| formula | space group | system | theory | remark | result |
|---|---|---|---|---|---|
| reaction cyclo[CH2CHCHCHCHCH]* → C6H6* + H* on Rh(111) precovered with 7.9 CO per nm² | - | lateral cell area: 1.01 nm² | harmonic transition-state theory on r2SCAN+rVV10//rev-vdW-DF2 | the same calculation in rev-vdW-DF2 missed its lab check on clean surfaces' barriers; the slab's lower magnetic state isn't used | log10 of the forward rate constant in s⁻¹ at 200 °C 10.6; log10 of the forward rate constant in s⁻¹ at 300 °C 11.1; log10 of the forward rate constant in s⁻¹ at 400 °C 11.4; log₁₀(k_−1/s⁻¹), reverse step, per site with θ = 1 for each reacting adsorbate, T = 300 °C 3.6 |
| polar o-ZrO2 co-doped with cation-site Al (6.25%) and anion-site F (3.12%) | - | σ = 0, Zr30Al2O62F2 SQS (one configuration), monodomain, direction 1 = longest axis, direction 3 = +P defined from the fluorite structure | DFT (LDA) | not checked against measurements | 33 component of the piezoelectric strain tensor d -4.2 pm/V; 31 component of the piezoelectric strain tensor d -3.4 pm/V; 32 component of the piezoelectric strain tensor d -1.6 pm/V; 15 component of the piezoelectric strain tensor d -12.5 pm/V; 24 component of the piezoelectric strain tensor d 7.8 pm/V; clamped-film piezoelectric coefficient d33,f along c -5.73 pm/V |
| gas-phase dissociative ionization e⁻ + TaCl4(OSiMe3) → TaCl3(OSiMe3)⁺ + Cl + 2 e⁻ | - | - | PBE0-D3(BJ)//ωB97X-D3(BJ) | not checked against measurements | thermodynamic threshold (T = 0 K) 10.08 eV |
| surface reaction Ru(acac)3(ads) → Ru(acac)2(ads) + acac(ads) on Ru(0001) at an initial H coverage of 5.0 nm⁻² | - | 1.59 nm² cell, acac: acetylacetonate | r2SCAN+rVV10//rev-vdW-DF2 | the same calculation in rev-vdW-DF2 missed its lab check on clean surfaces' barriers; the search may have missed a lower arrangement of the layer; any barrier to entering the layer is left out; DFT didn't follow the whole path | transition-state energy referenced to the vapour-phase reactant -3.23 eV |
| clean β-Si3N4(0001) | - | reaction Hf(NMe2)4 → Hf(NMe2)3* + NMe2* (dissociative adsorption), lateral cell area of 1.50 nm² | rev-vdW-DF2//r2SCAN+rVV10 | r2SCAN+rVV10 missed its lab check on barriers; a higher saddle may lie on the way; other bonds change too; the saddle may be that of another motion | reverse activation barrier Ea(rev) 0.61 eV |
| hexagonal Zr | #194 | vacancy-mediated migration of tantalum, Zr-site substitutional–vacancy pair, vacancy also on the Zr site | optB86b-vdW on r2SCAN geometries | the same calculation in r2SCAN missed its lab check on differences between solutes | intrinsic diffusion activation energy (equilibrium vacancies) 2.94 eV; activation energy of diffusion at a fixed vacancy concentration 0.77 eV |
| aqueous conversion of [SiF2(OH)2] (tetrahedral, singlet) to [SiF2(OH)2(H2O)] (trigonal bipyramidal, singlet) | - | atom balance closed with H2O(liq) | r2SCAN-D4/SMD//B3LYP-D4 with no outer waters | not checked against measurements | standard Gibbs energy change at 25 °C 24.2 kJ mol⁻¹ |
| cubic Al3Sc intermetallic | #221 | - | RPBE on rescaled r2SCAN geometries | not checked against measurements | ballistic conductance per cross-sectional area of the bulk crystal for [011] transport at room temperature 0.562 ×10¹⁵ S/m² |
| Zn lattice-matched in-plane to an Pd(111) substrate | - | - | rev-vdW-DF2 | the same calculation in r2SCAN+rVV10 missed its lab check on wetting | wetting energy per atom for monolayer 1 (relative to unstrained bulk metal, negative if wetting is favorable) -0.76 eV; layer 2 addition energy per atom, relative to the equilibrium bulk metal -0.09 eV; layer 3 addition energy per atom, relative to the equilibrium bulk metal -0.01 eV; energy per unit area to cover the bare substrate with one monolayer taken from the bulk metal -1.83 J m⁻²; binding energy per atom of the first monolayer relative to free atoms (positive = bound) 1.86 eV; burial energy per atom of the first monolayer, below the substrate's top layer -0.40 eV |
| amorphous In-Zn oxide (In:Zn = 2:1) | - | O atom (bonded to 2 In and 2 Zn; 3.06 Å from the defect) at an O vacancy (charge 0; the missing O was bonded to 2 In and 2 Zn; nearest metals In at 1.7 Å, Zn at 2.2 Å, In at 2.4 Å, Zn at 2.6 Å and Zn at 3.3 Å) | HSE06 on r2SCAN geometries | such values missed their lab check; a learned potential made the glass | ¹⁷O quadrupolar coupling constant C_Q 2.58 MHz |
| gaseous BOF⁺ | - | doublet, cation of: fluorooxoboron | ωB97X-D3(BJ) | - | ZPE correction 0.235 eV |
| cubic niobium carbide NbC | #225 | cleavage along the (100) plane | DFT (r2SCAN) | this method missed its lab check; leaves out plastic flow and lattice trapping | Griffith K_Ic for the least tough crack-front direction 1.31 MPa m^0.5; Griffith K_Ic for the toughest crack-front direction 1.32 MPa m^0.5 |